Relaxed structures from a DFT study of a free-standing (111) film of 5 cation layers cut from polar orthorhombic (Pca21) ZrO2; polar axis c, 1×2 cell, with 3 × (OH⁻ added on the positive face and H⁺ added on the negative face) per 92 Å² cell

They can include metastable forms, forms that only their symmetry keeps from distorting, and reference structures, such as a clean host or a free molecule. Many lattices were held, and may come from another functional. Learned potentials proposed many of the starting structures, and made any amorphous part.

A film (6 H, 83 O and 40 Zr atoms), relaxed in r2SCAN+rVV10:
129
Lattice="7.1749 0 0 7.1432 12.7555 0 0 0 30.1" pbc="T T F"
H 8.541 3.622 7.024
H 5.705 3.962 7.316
H 9.108 10.479 7.382
O 8.04 3.178 7.715
O 5.646 4.723 7.906
O 9.107 11.256 7.955
O 8.936 5.751 8.21
O 12.428 11.984 8.194
O 7.299 9.059 8.349
O 3.804 2.69 8.39
O 4.142 6.859 8.413
O 7.416 0.65 8.684
Zr 3.651 4.899 8.911
O 10.482 9.159 9.012
Zr 7.123 11.286 8.95
Zr 1.886 1.846 9.133
Zr 8.976 7.702 9.096
Zr 5.487 8.154 9.147
Zr 7.368 4.701 9.222
Zr 10.925 11.15 9.24
Zr 5.342 1.399 9.251
O 3.339 0.39 9.607
O 6.982 6.73 9.625
O 6.484 2.921 9.92
O 9.213 3.763 10.009
O 12.748 10.139 9.998
O 4.722 5.104 10.545
O 9.593 6.572 10.611
O 8.164 11.492 10.603
O 5.706 0.105 10.776
O 8.099 8.65 11.02
O 1.592 1.41 11.148
O 5.207 7.816 11.137
O 4.269 2.29 11.17
O 7.365 4.797 11.412
O 10.747 11.03 11.355
Zr 3.537 0.495 11.892
Zr 5.456 3.75 11.938
Zr 7.162 6.883 11.86
Zr 8.894 3.375 12.124
Zr 12.401 9.767 12.137
Zr 8.894 10.154 12.086
Zr 7.207 0.21 12.182
Zr 10.837 6.567 12.195
O 3.243 4.598 12.629
O 7.002 2.305 12.673
O 10.57 8.685 12.686
O 6.791 10.955 12.653
O 5.606 5.772 12.931
O 9.142 12.161 12.98
O 5.036 0.385 13.249
O 8.691 6.753 13.163
O 6.369 8.396 13.3
O 2.71 1.983 13.367
O 5.201 3.385 14.07
O 8.1 4.12 14.061
O 8.756 9.778 14.136
O 11.655 10.498 14.064
O 7.294 0.299 14.423
O 10.901 6.683 14.438
Zr 7.052 2.439 14.81
Zr 10.623 8.809 14.838
Zr 8.995 5.714 14.925
Zr 5.289 5.343 14.992
Zr 8.843 11.757 15.046
Zr 12.551 12.092 14.966
Zr 3.63 2.222 15.122
Zr 7.176 8.59 15.145
O 6.94 6.509 15.32
O 3.349 0.14 15.402
O 3.405 4.295 15.655
O 6.961 10.673 15.686
O 5.513 1.402 15.884
O 9.07 7.78 15.874
O 1.562 2.23 15.993
O 5.14 8.599 15.994
O 6.4 3.992 16.25
O 9.973 10.38 16.272
O 4.639 6.048 17.022
O 8.155 12.439 17.042
O 8.79 5.436 17.072
O 12.362 11.818 17.107
O 3.685 2.307 17.414
O 7.249 8.669 17.425
Zr 3.463 4.467 17.765
Zr 7.024 10.826 17.791
Zr 1.794 1.356 17.851
Zr 5.37 7.704 17.905
Zr 5.253 1.025 18.003
Zr 8.824 7.383 18.013
Zr 7.173 4.273 18.065
Zr 10.749 10.642 18.076
O 6.956 2.125 18.208
O 10.52 8.513 18.205
O 10.512 12.696 18.627
O 6.979 6.297 18.666
O 9.036 3.433 18.782
O 12.604 9.813 18.789
O 5.171 4.125 18.92
O 8.752 10.545 18.959
O 10.057 6.033 19.199
O 13.588 12.405 19.241
O 1.596 1.108 20.008
O 5.181 7.498 20.007
O 8.157 8.109 20.026
O 4.598 1.677 20.05
O 7.251 4.32 20.397
O 10.871 10.777 20.439
Zr 3.386 0.093 20.75
Zr 8.776 3 20.85
Zr 5.331 3.461 20.826
Zr 8.897 9.818 20.849
Zr 7.041 6.447 20.856
Zr 12.347 9.334 20.861
Zr 14.267 12.727 21.045
O 3.319 4.041 21.133
Zr 10.603 6.332 21.081
O 6.861 10.493 21.177
O 6.926 2.055 21.628
O 10.492 8.495 21.588
O 5.304 5.48 21.671
O 8.883 11.894 21.682
O 8.758 6.107 21.84
O 12.311 12.588 22.062
O 2.814 1.659 22.242
O 6.372 8.058 22.239
H 5.118 0.578 22.675
H 2.337 1.222 22.955
H 6.048 7.715 23.076
